DFT results

| formula | space group | case | functional | result |
|---|---|---|---|---|
| Ta3TiMo2 | P4/mmm | - | HSE06 | computed band gap 0.00 eV |
| CsKPdGe2 | P-6m2 | +2% isotropic strain within the (10-10) plane | PET-OMAD-S (machine-learned potential) | lowest optical phonon at the zone centre (negative if imaginary) 15.78 cm⁻¹ |